We ran r2SCAN on ZrPdAl (space group Pnma, No. 62) and found that its zirconium 4d density of states at the Fermi energy per eV per zirconium atom is 1.09, its palladium 4d density of states at the Fermi energy per eV per palladium atom is 0.24 and its aluminum 3p density of states at the Fermi energy per eV per aluminum atom is 0.45. We ran r2SCAN on Sc3IrO (space group Pm-3m, No. 221) and found that its scandium 3d density of states at the Fermi energy per eV per scandium atom is 1.19, its iridium 5d density of states at the Fermi energy per eV per iridium atom is 0.55 and its oxygen 2p density of states at the Fermi energy per eV per oxygen atom is 0.019. When URhGe2 (space group Immm, No. 71) is calculated with r2SCAN, the uranium 6d density of states at the Fermi energy per eV per uranium atom is 0.37, the uranium 5f density of states at the Fermi energy per eV per uranium atom is 1.37, the rhodium 4d density of states at the Fermi energy per eV per rhodium atom is 0.35, the germanium 4s density of states at the Fermi energy per eV per germanium atom is 0.024 and the germanium 4p density of states at the Fermi energy per eV per germanium atom is 0.20. When CaMgCu2Ga2 (space group P-3m1, No. 164) is calculated with r2SCAN, the calcium 3d density of states at the Fermi energy per eV per calcium atom is 0.41, the copper 3d density of states at the Fermi energy per eV per copper atom is 0.084, the gallium 4s density of states at the Fermi energy per eV per gallium atom is 0.034 and the gallium 4p density of states at the Fermi energy per eV per gallium atom is 0.57.